Computed values

Co5Si (P4/mmm), (110) surface, 7.3 Å film | PBEsol | mean distance to the nearest neighbour: 2.303 Å | distance between the film's outermost nuclei: 6.005 Å | shortest distance between two atoms: 2.242 Å
MoPd12Sn3 (P4/mmm) | MS0 | density of states within about 0.4 eV of the Fermi level: 0.425 states/eV per atom | spin polarisation near the Fermi level: 21.92 % | largest spin moment on one atom: 1.025 μB
Zn3MgSe2Te2 (P3m1, trigonal), Fe(Zn) (next to 1 Se and 3 Te), sublattice concentration 1/12 | HSE06 (remark: doubtful: it includes the strain energy of another functional's geometry) | substitution energy: 0.51 eV
Pt4Ba2GeSb3 (P-4m2, tetragonal) | r2SCAN | density of states within about 0.4 eV of the Fermi level: 0.474 states/eV per atom
Al3GaN2P2 (Cm, monoclinic) | HSE06 | theoretical widest gap near the Fermi level: 0.224 eV | theoretical gap between filled and empty levels: 0.224 eV
CsKIn2Pb2 (P4mm), Ca substituting for K, 1 in 4 | HLE17 (remark: doubtful) | density of states within about 0.4 eV of the Fermi level: 0.234 states/eV per atom
Ga5Ba6N (R-3c, rhombohedral), O(i)^0, supercell size: 24 atoms | r2SCAN+D3(BJ)+SOC (remark: doubtful: the average over energy may be far from the value at the Fermi level itself, and can even change the other way) | density of states within about 0.4 eV of the Fermi level: 0.340 states/eV per atom
pyrite-type PdN2 (Pa-3, cubic) | vdW-DF2 | theoretical widest gap near the Fermi level: 0.479 eV | theoretical gap between filled and empty levels: 0.479 eV
Ru2CuAl3 (Pmma) | r2SCAN | density of states within about 0.4 eV of the Fermi level: 0.508 states/eV per atom
Y5Ru2Au (Fmmm), Pd substituting for Au, 1 in 4 | optB88-vdW | density of states within about 0.4 eV of the Fermi level: 0.804 states/eV per atom
PdBaGeSi2 (I4mm, tetragonal), As(Ge), sublattice concentration 1/5 | PET-OMat-S (machine-learned potential) | substitution energy: -0.19 eV
CrScMgS4 (Imma, orthorhombic), Zr(Sc), sublattice concentration 1/4 | r2SCAN | lattice constant a: 7.392 Å | lattice constant b: 7.429 Å | lattice constant c: 10.39 Å | mean distance from the doped site to its 6 nearest neighbours: 2.566 Å | change in volume per atom: 0.739 %